According to DFT (r2SCAN), Nb incorporated on the vanadium sublattice in VNi2Ga in I4/mmm (1-in-8 replacement) has an electronic DOS in a window of about ±0.4 eV centered on the Fermi energy of 0.835 states/eV per atom.

According to r²SCAN+SOC, I substituting for Te (site 1 of 2) in Y8BTe4Se3 in R-3m (1 in 8) has an electronic DOS in a window of about ±0.4 eV centered on the Fermi energy of 0.362 states/eV per atom.

According to DFT (r2SCAN), a neutral missing Ge atom in SrRhIrGe2 in I-4m2 (cell size N_atoms = 25) has an electronic DOS in a window of about ±0.4 eV centered on the Fermi energy of 0.374 states/eV per atom.

According to DFT (r2SCAN), V12GeAs3 in Fm-3 has an electronic DOS in a window of about ±0.4 eV centered on the Fermi energy of 0.868 states/eV per atom and a V3Ge–V3As mixing energy (Pm-3n endmembers as reference) of -4.124 meV/atom.

According to r²SCAN+SOC, Br incorporated on the S sublattice in HfZrCS in P-3m1 (1-in-8 replacement) has an electronic DOS in a window of about ±0.4 eV centered on the Fermi energy of 0.247 states/eV per atom.

According to DFT-PBEsol, ZrTiAs2TeSe in Imm2 has an electronic DOS in a window of about ±0.4 eV centered on the Fermi energy of 0.197 states/eV per atom and a ZrTiAs2Te2–ZrTiAs2Se2 mixing energy (Imm2 endmembers as reference) of 26.63 meV/atom.

At the hybrid DFT (HSE06) level, Ta3W3C2N4 in P3m1 shows an electronic DOS in a window of about ±0.4 eV centered on the Fermi energy of 0.127 states/eV per atom, an arithmetic mean of the Voigt and Reuss shear moduli of 285.5 GPa, a Young's modulus (Voigt–Reuss–Hill average) of 690.2 GPa, an elastic stiffness coefficient c11 of 755.1 GPa, an elastic stiffness coefficient c12 of 223.8 GPa and an elastic stiffness coefficient c13 of 163.2 GPa.

At the r²SCAN-L level, Cl incorporated on the C sublattice in Ni3C in R-3c (doped with 25% chlorine) shows an electronic DOS in a window of about ±0.4 eV centered on the Fermi energy of 0.719 states/eV per atom.